DFT results

Calculations on the (011) surface plane of SrLuCuSe3 (#63) (top layer Cu, then Se, from the bulk band edges) with HSE06 hybrid DFT yield an ionization potential of 5.82 eV.

Calculations on the (11-1) surface of BiInO3 (C2/c) (ending in O over BiO, from the bulk band edges) with r2SCAN meta-GGA yield an ionization potential of 6.97 eV.

With HSE06 hybrid DFT, we obtain for the (001) surface plane of Y4MgV3O12 (#2) (top layer 0.5 O (out of 2 O), then Y2O2, 2 O and 2 V, from the bulk band edges) an ionization potential of 4.88 eV.

Calculations on the (100) surface plane of SrEr2O4 (#62) (top layer half a layer of Sr, then O, from the bulk band edges) with HSE06 hybrid DFT (remark: 4f levels left out) yield an ionization potential of 4.37 eV.

With r2SCAN+rVV10, we obtain for the (11-1) surface of Mg2Cd2Te3Se (C2) (ending in MgCdTeSe over Mg, from the bulk band edges) an ionization potential of 5.71 eV.

Calculations on the (01-12) surface plane of α-boron suboxide (top layer B, then 2 B, from the bulk band edges) with r2SCAN meta-GGA yield an ionization potential of 5.88 eV.

With HSE06 hybrid DFT, we obtain for the (11-20) surface of CuHPO4 (R-3) (ending in O over PO, O and H, from the bulk band edges) an ionization potential of 11.08 eV.

Calculations on the (110) surface plane of zinc blende boron nitride (top layer BN, then BN, from the bulk band edges) with r2SCAN meta-GGA yield an ionization potential of 7.23 eV.

Calculations on the (10-10) surface plane of 4H-strontium manganite (#194) (top layer half a layer of Sr2O2, then 2 O, from the bulk band edges) with HSE06 hybrid DFT yield an ionization potential of 5.66 eV.

With r2SCAN+rVV10, we obtain for the (01-18) surface plane of ordered Cd0.5Zn0.5Te (#160) (top layer Te, then CdZnTe, from the bulk band edges) an ionization potential of 5.42 eV.

Calculations on the (100) surface plane of cubic K2Sn2O3 (top layer K4O2, then O, from the bulk band edges) with r2SCAN meta-GGA (remark: The ionisation energy lies outside the usual range, so it may be wrong) yield an ionization potential of 1.53 eV.

Calculations on the (001) surface plane of Ag2Ga2TeSe3 (#5) (top layer Ag, then Te, from the bulk band edges) with r2SCAN+rVV10 yield an ionization potential of 5.27 eV.

With r2SCAN meta-GGA, we obtain for the (102) surface plane of Zn3MnSe4 (#121) (top layer Zn3MnSe4, then Zn3MnSe4, from the bulk band edges) an ionization potential of 5.80 eV.

Calculations on the (001) surface of CaHfS3 (Pnma) (ending in 2 S over S, from the bulk band edges) with r2SCAN meta-GGA yield an ionization potential of 6.13 eV.

Calculations on the (101) surface plane of In2GeTe (#122) (top layer half a layer of Te, then In, from the bulk band edges) with HSE06 hybrid DFT yield an ionization potential of 5.28 eV.

Calculations on the (110) surface plane of RbMnO2 (#2) (top layer Rb, then Rb and Rb, from the bulk band edges) with r2SCAN+U yield an ionization potential of 2.43 eV.

With r2SCAN meta-GGA, we obtain for the (001) surface plane of RbCON4H (#2) (top layer 2 N, then RbN, from the bulk band edges) an ionization potential of 5.22 eV.

With HSE06 hybrid DFT, we obtain for the (0001) surface plane of high-temperature hexagonal barium monoaluminate (top layer BaO, then Al, from the bulk band edges) an ionization potential of 6.11 eV.

With HSE06 hybrid DFT, we obtain for the (101) surface plane of AgPdAuF6 (#102) (top layer AuF, then F, from the bulk band edges) an ionization potential of 7.39 eV.

Calculations on the (001) surface plane of C4H14CdCl4N2 (#14) (top layer H (out of HCl), then Cl (out of HCl) and H, from the bulk band edges) with HSE06 hybrid DFT yield an ionization potential of 7.63 eV.

With r2SCAN+rVV10, we obtain for the (2-12) surface plane of NbS2F2 (#2) (top layer 2 F (out of SF2), then S (out of Nb2S2), SF2, Nb2S (out of Nb2S2), S (out of SF2) and SF2, from the bulk band edges) an ionization potential of 6.02 eV.

With HSE06 hybrid DFT, we obtain for the (010) surface plane of potassium neodymium tungstate (#12) (top layer Nd, then 2 O and W, from the bulk band edges) (remark: 4f levels left out) an ionization potential of 6.11 eV.

With r2SCAN meta-GGA, we obtain for the (101) surface of MgCdSi2P4 (I-4) (ending in half a plane of Cd over P, from the bulk band edges) an ionization potential of 5.85 eV.

Calculations on the (010) surface plane of RbSbBrF3 (#2) (top layer F, then Rb, from the bulk band edges) with HSE06 hybrid DFT yield an ionization potential of 6.93 eV.